Calculated properties

We ran PET-MAD-S 1.6 (machine-learned potential) on the Al_Ga defect (4-fold site) in monoclinic Ga4SnO8 in C2/m, #12 (1/8 substitution) and found that its ΔE_sub is -2.90 eV.
When orthorhombic IrNiSi2 in Pmn21, #31 is calculated with DFT-LDA, the density of electronic states g(E) within roughly 0.2 eV on either side of the Fermi level is 0.185 states/eV per atom.